Simulation summary

Task: estimate the PBEsol on HSE06 geometries result for the phosphorus–boron complex (PSi–BC) in 4H-SiC (4H polytype, charge +1, spin 1/2, on the quasi-cubic site of C and the quasi-cubic site of Si, about C1 symmetry, nucleus: Si with 3 C at 1.87 to 1.90 Å and 1 B at 2.02 Å, 2.02 Å from the atom with the most spin).
Answer: ∫(ρ↑ − ρ↓) dV over the atom's Voronoi cell 0.050 electrons

Q: What does DFT-PBEsol give for the band of the rock of SiH3 bonded to Si (mixed with the motion of the slab's own bonds; Si-Cl stretch of Cl bonded to Si; 2 modes per cell) at the reacting site after the step SiH3Cl(g) → SiH3* + Cl* (at the two atoms of one dimer (bare Si and bare Si)) on Si(001)-2×1 with all other surface sites capped by H (simulation cell of 2.4 nm²) (remark: the product may have lower forms)?
A: The mean harmonic wavenumber weighted by IR intensity is 504 cm^-1.

Q: What does rev-vdW-DF2 give for the sublimation 1/2 Al2(NMe2)4(Me)2(s) → AlC5H15N2(g) (molecular crystal, space group P21/c, 4 formula units per primitive cell, hypothetical packing copied from the Ga analogue, an ordered model of a disordered crystal) (remark: this method missed its lab check on differences between like compounds; probably too high, as the crystal has no thermal expansion or disorder)?
A: The entropy change from crystal to vapour at 298 K and a pressure of 1 bar is 221 J/(mol K).

Q: What does harmonic transition-state theory on r2SCAN+rVV10//rev-vdW-DF2 give for MoF5(ads) → MoF4(ads) + F(ads) on Mo3Si(110) (Si termination, Cl precoverage 7.4 nm⁻²) (A = 1.35 nm²) (remark: the same calculation in rev-vdW-DF2 missed its lab check on clean surfaces' barriers; the layer rearranges into a higher form than its reference, and a lower one may exist; it may split as it lands; the saddle has no imaginary mode on a rigid slab; may be too fast, as any rise to the separated fragments isn't counted)?
A: The log10 k_fwd (s⁻¹) at 200 °C is 6.5, the log10 k_fwd (s⁻¹) at 300 °C is 7.7 and the log10 k_fwd (s⁻¹) at 400 °C is 8.5.

Q: What does r2SCAN+rVV10 give for monoclinic ZrO2 of space group P21/c doped with Y at a 6.25% cation-site fraction and Cl at a 3.12% anion-site fraction (relaxed lattice parameters and positions (zero stress), one Zr30Y2O62Cl2 SQS, no configurational averaging)?
A: The monoclinic cell angle is 98.8 ° and the volume per cation site is 35.58 Å^3.

Task: estimate the HSE06 on r2SCAN geometries result for Zn2SnO4 (P4122) doped to 3.1×10²¹ cm⁻³ with Ce on the Sn sublattice (25% of sites) (regularly spaced neutral dopants, constrained to the pristine r2SCAN cell, no SO coupling) (remark: this method missed its lab check; other states lie between the host-like edges).
Answer: calculated dopant-induced band-gap change ΔEg between host-derived band edges 0.320 eV

Task: estimate the hybrid DFT (HSE06) result for molybdenum replacing tin (MoSn) in rutile SnO2 [P42/mnm] (charge +1, spin 1/2, about D2h symmetry, nucleus: Sn with 6 O at 2.06 to 2.11 Å, 3.73 Å from the atom with the most spin, mean of 4 alike) (remark: the isotropic part lacks core polarization).
Answer: smallest-magnitude principal value of the ¹¹⁹Sn hyperfine tensor -129 MHz, intermediate-magnitude principal value of the ¹¹⁹Sn hyperfine tensor -130 MHz and A(¹¹⁹Sn) principal value (largest in magnitude) -145 MHz

Task: estimate the RPBE ΔSCF on r2SCAN+rVV10 geometries result for a surface Pt atom (bonded to H and 9 Pt; level with the adsorbate-free surface's top heavy atom; one of 3 alike) beside reacted SiHCl3 (split into Cl3Si (on Pt) and H (on Pt)) on bare Pt(111) surface (coverage 0.94 × 10¹⁴ cm⁻²) (remark: its lab check passed, but had no case like this; other products may be lower).
Answer: Pt 4f7/2 core-level binding energy relative to EF (calibrated against one experimental peak) 70.81 eV and Pt 4f7/2 binding energy shift relative to the substrate peak -0.25 eV

Q: What does hybrid DFT (HSE06) give for the titanium–magnesium complex (TiHf–MgHf) in monoclinic HfO2 (global-minimum configuration found for each charge state) (remark: the pair may not be bound; not checked against measurements)?
A: The E(3−/2−) - E_VBM is 4.35 eV, the pressure coefficient of ε(-2/-3) − EV is 28 meV/GPa and the ∂(E_CBM − ε(-2/-3))/∂P is -27 meV/GPa.

Q: What does TASK on r2SCAN geometries give for Si3Ge (P-4m2) doped with gallium to 2.5×10²⁰ cm⁻³ (0.694% of the silicon sites) (ordered alloy, neutral dopant supercell, mm2 site bonded to 2 Si and 2 Ge, cell not relaxed after doping (undoped r2SCAN lattice), no spin-orbit) (remark: not checked against measurements; another form is close in energy, and other methods may prefer it)?
A: The relative band velocity at EF (doped/undoped, with the dopant-array band-folding correction) is 0.98, the Bloch character of the unfolded band at the Fermi energy is 94 %, the fraction of the band's weight on gallium at the Fermi surface is 2.2 % and the Fermi-surface band character from the original atom on the dopant site, before substitution is 0.5 %.

Task: estimate the ωB97M-V/SMD//B3LYP-D4 result for the third intermediate in the aqueous cleavage of the Si-O bond of Si(OSiH3)F2-OSiH3 (a cluster model of SiO2) by acid hydrolysis with H3O⁺ (6 further explicit waters, etchant at 1 mol/L, associative path; at this point: adduct).
Answer: Wiberg bond index of the Si–O bond to the leaving group 0.37, IAO partial charge of the central Si 1.98 e and IAO partial charge of the leaving oxygen atom -0.84 e

Q: What does PBEsol on HSE06 geometries give for the hydrogen–calcium complex (H_i–Ca_Zr) in m-ZrO2 (charge 0, spin 1/2, about C1 symmetry, nucleus: Zr with 7 O at 2.09 to 2.17 Å, 2.09 Å from the atom with the most spin) (remark: this charge is never the stable one; the isotropic part is numerically unsure by about 3 MHz; the isotropic part lacks core polarization)?
A: The ⁹¹Zr isotropic hyperfine coupling constant is 11.1 MHz.

Task: estimate the DFT-PBEsol result for (Si, Ce)-codoped t-Hf0.5Zr0.5O2 (P42/nmc) with dopants on 6.25% and 6.25% of cation sites, respectively (relaxed lattice parameters and positions (zero stress), one Hf14Zr14Si2Ce2O64 SQS, no configurational averaging) (remark: the same calculation in r2SCAN+rVV10 missed its lab check; the tetragonal cell is distorted, and is tetragonal only on average; the cell is held, and may deform if free; linear only in small fields; functionals disagree widely).
Answer: ⟨ε^S⟩, static relative permittivity 35.6, smallest eigenvalue of the static εr tensor at zero strain change 20.4, intermediate principal static dielectric constant at constant strain 41.0 and maximum principal value of the clamped static dielectric tensor (constant strain) 45.5

Q: What does DD-PBE0 on HSE06 geometries give for Hf on Al's site next to O on N's site in wurtzite AlN [P63mc] (charge -1, spin 1/2, about Cs symmetry, nucleus: Al with 4 N at 1.86 to 1.90 Å, 3.32 Å from the atom with the most spin, mean of 2 alike) (remark: the isotropic part lacks core polarization)?
A: The isotropic component of the aluminum-27 hyperfine interaction is 27.4 MHz and the b(²⁷Al) = (A∥ − A_iso)/2 is 1.55 MHz.

Q: What does r2SCAN+rVV10//rev-vdW-DF2 give for Al(CH2CHCH2)I2 surface species on a NiAl(100) slab with aluminum termination (remark: the same calculation in rev-vdW-DF2 missed its lab check)?
A: The adsorption energy (negative values indicate binding) is -3.93 eV and the energy of formation from Al(s), CH4(g), HI(g) and H2(g) is -2.19 eV.

Task: estimate the r2SCAN+rVV10 result for SiH2Cl2/graphite(0001) (molecularly adsorbed at 0.77 per nm²).
Answer: shortest nonbonded distance from Cl of the adsorbed species to C of the substrate surface 3.54 Å, largest Si-Cl bond length change upon adsorption 0.002 Å and largest Si-H bond length change upon adsorption 0.001 Å

Task: estimate the hybrid DFT (HSE06) result for Al on Ge's site next to Si on Ge's site in rutile GeO2 [P42/mnm] (charge 0, spin 1/2, about Cs symmetry, nucleus: Al with 6 O at 1.84 to 2.01 Å, part of the defect, 2.01 Å from the atom with the most spin).
Answer: ²⁷Al CQ -4.68 MHz, EFG asymmetry parameter η 0.34, ∫(ρ↑ − ρ↓) dV over the atom's Voronoi cell -0.006 electrons, atomic s spin population ρs (PAW sphere) -0.002 electrons, p-projected spin magnetization within the atom's PAW sphere -0.003 electrons and integrated d spin density inside the atomic PAW sphere -0.002 electrons

Q: What does ωB97M-V/C-PCM//B3LYP-D4 give for the aqueous cleavage of the Si-O bond of Si(OH)-O at a corner of the cube Si8O12, whose other corners bear H (a cluster model of SiO2) by F⁻ (3 extra explicit H2O, [etchant] = 1 M, associative pathway) (remark: this method missed its lab check)?
A: The Gibbs free energy barrier at 25 °C (largest rise from the reactants or any preceding minimum) is 58.1 kJ/mol and the per-bond log10 TST rate (rate in s⁻¹) for 1 M etchant at T = 25 °C is 2.6.

Task: estimate the rev-vdW-DF2 result for 2-atom rhenium cluster on an unsupported MoS2 monolayer with one out of 16 upper-layer S atoms missing (most stable cluster geometry obtained, surface reaction not included) (remark: the same calculation in r2SCAN+rVV10 missed its lab check; rests on an intact structure that is metastable against reacting with the surface; the flat form isn't level).
Answer: energy per atom relative to the bulk metal 3.26 eV and Eb/n relative to isolated gas-phase atoms (positive = bound) 4.82 eV

Q: What does HSE06-D3(BJ)//r2SCAN+rVV10 with a ωB97M-V cluster correction give for the reaction GeCl4(g) → GeCl3* + Cl* (dissociative adsorption) at the two atoms of one dimer (bare Ge and bare Ge) on 2×1-reconstructed Ge(001), otherwise Cl-terminated (surface supercell of 2.56 nm²) (remark: r2SCAN+rVV10 missed its lab check on barriers)?
A: The surface reaction barrier from the adsorbed reactant, E_act is 0.80 eV, the ETS relative to separated reactants is 0.00 eV, the reverse barrier height Eb,rev is 1.93 eV and the overall barrier height, largest energy difference between any state and a later, higher one is 0.80 eV.

Task: estimate the hybrid DFT (HSE06) result for the hydrogen–tungsten complex (H_i–W_Hf) in HfZrO4 [Pc] (M_tot = 1 μ_B at q = 0, M_tot = 2 μ_B at q = -1, metastable state at q = 0) (remark: such values missed their lab check).
Answer: lattice relaxation energy in charge state 0, starting from the relaxed structure of charge state -1 1.09 eV, Huang–Rhys factor for lattice relaxation after the charge-state change -1 → 0, evaluated in charge state 0 24, energy of the effective phonon mode at charge 0, 1D configuration coordinate for the 0/-1 transition 39 meV, lattice relaxation energy in charge state -1, starting from the relaxed structure of charge state 0 1.11 eV, Huang–Rhys factor for lattice relaxation after the charge-state change 0 → -1, evaluated in charge state -1 26 and energy of the effective phonon mode at charge -1, 1D configuration coordinate for the 0/-1 transition 37 meV

Task: estimate the r2SCAN with semicore states result for an O atom (bonded to 3 Ga at 1.82 to 1.96 Å) (the lower in coupling of 2 such) in amorphous In-Ga-O with In:Ga = 1:5 (non-defective cell, melt-quench realization 5) (remark: such values missed their lab check; a learned potential made the glass).
Answer: ¹⁷O quadrupolar coupling constant C_Q 4.20 MHz

Task: estimate the LAK on r2SCAN geometries result for a Zn atom (with a share of the trapped electrons; neighbours O at 1.92, 2.02 and 2.26 Å; nearest metal Ga at 2.38 Å; 4.93 Å from the defect) at an O vacancy holding one H (charge -1; as H on metal; the missing O was bonded to 1 Ga and 2 Zn; nearest metals Zn at 1.3 Å, Zn at 2.0 Å, Ga at 2.7 Å, Ga at 3.2 Å and Ga at 3.4 Å) in amorphous Ga-Zn-O with Ga:Zn = 1:2 (remark: such values missed their lab check; a learned potential made the glass; metals trap two of the electrons, and in HSE06 such forms are almost never as stable as charge +1).
Answer: QCC C_Q for Zn-67 33.7 MHz and EFG asymmetry parameter η 0.85

Q: What does r2SCAN-D4//ωB97X-D3(BJ) give for the gas-phase formation of CoHCl and SiCl(CH3)3 from CoCl2 and SiH(CH3)3 via ligand exchange (remark: not checked against measurements; the saddle lies below the separated products)?
A: The ΔH‡(298 K) from separated reactants on the quartet surface is 33.1 kJ/mol.

Task: estimate the r2SCAN-D4//ωB97X-D3(BJ) result for the gas-phase formation of SnH3(CH3) and AlH2(CH3) from SnH2(CH3)2 and AlH3 via ligand exchange (remark: not checked against measurements).
Answer: activation enthalpy at 298 K relative to the separated reactants on the singlet surface 15.7 kJ/mol

Q: What does r2SCAN+rVV10 give for the band of the Sn-O stretch of O bonded to Ga, In and Sn (mixed with the In-O stretch of O bonded to Ga, In and Sn; Ga-O stretch of O bonded to Ga, In and Sn; one mode per cell) at the reacting site after the step O-SnMe3* + H2O → O-SnMe2(OH)* + CH4 (earlier: SnMe4 binds at O-H and loses Me as CH4) on a-InGaZnO4 with 6.9 surface OH sites per nm² (simulation cell of 1.2 nm²) (remark: one small patch, and a learned potential made the glass; the product may have lower forms)?
A: The mean length of the bonds involved in the stretch is 2.034 Å, the longitudinal interatomic force constant (Cartesian IFC) of the bond is 12.0 eV/Å² and the share of the assigned vibration in the band is 26 %.

Q: What does r2SCAN + one-dimensional multiphonon theory with HSE06 coupling give for Ir on Ti's site in tetragonal SrTiO3 [I4/mcm] (net spin 2 μB at charge +1 and 1 μB at charge 0) (remark: the carrier changes its orbital on the way; depends on the cell's size; may include a distortion of the host itself; from an extrapolated curve; depends on where the coupling is taken; such values missed their lab check badly, and real capture can be far faster)?
A: The hole capture cross-section σp at 300 K via direct multiphonon emission, defect charge q = 0 before capture is 5e-17 cm².

Task: estimate the HISS result for interstitial H near the amorphous SiO2/β-Ga2O3(-201) interface (site in a-SiO2 at 1.6 Å from interface no. 2, bound to 1 O in the +1 state and to 1 Ga in the -1 state) (remark: one site in one model; a metastable level in HSE06; the H stays a proton, with its electrons on the stack's own atoms; the same calculation in HSE06 missed its lab check).
Answer: (0/-1) charge transition level above the VBM of β-Ga2O3 2.55 eV

Task: estimate the harmonic transition-state theory on optB88-vdW//rev-vdW-DF2 result for the reaction SiH3N(CH3)2* → N(CH3)2* + SiH3* on Si-terminated CoSi2(111) precovered with 2.7 Me-amd per nm² (1.49 nm² cell, Me-amd: N,N'-dimethylacetamidinate) (remark: the same calculation in rev-vdW-DF2 missed its lab check on clean surfaces' barriers; the layer has a lower arrangement that the search missed; the layer rearranges into a higher form than its reference, and a lower one may exist; only an estimate, as no saddle converged; may be too fast, as any rise to the separated fragments isn't counted).
Answer: log₁₀ of the reaction probability per gas-surface collision at 300 °C, without blocking by the layer -12.2

Task: estimate the CCSD(T)//ωB97X-D3(BJ) result for the gas-phase ion-pair formation e⁻ + TeH(SMe) → TeH⁻ + SMe⁺ (rearranged) + e⁻ (remark: not checked against measurements).
Answer: thermodynamic threshold (T = 0 K) 7.90 eV

Task: estimate the CCSD(T)//ωB97X-D3(BJ) result for gaseous SnMe3Et (name: ethyltrimethyltin) (remark: not checked against measurements).
Answer: vertical ionization energy 9.24 eV and AIE 8.24 eV

Task: estimate the r2SCAN+rVV10 result for an O atom (bonded to 3 Al of the surface) of reacted RuO4 (split into O3Ru (on Al) and O (on Al)) on bare Al(111) (coverage 0.91 per nm²) (remark: other products may be lower).
Answer: closest O–Al contact distance to the surface 1.83 Å, max. O-Al bond length (adsorbate-substrate) 1.87 Å and height above the topmost non-hydrogen atom of the adsorbate-free surface 0.9 Å